1. ScAu₄Zn₂Al [R3̄m], neutral Sc vacancy, 32 atoms per supercell: DFT-PBEsol DOS within ~0.4 eV of E_F 0.350 states/eV per atom
2. Y₆CSe₅ [C2/m]: OFR2 DOS within ~0.4 eV of E_F 0.415 states/eV per atom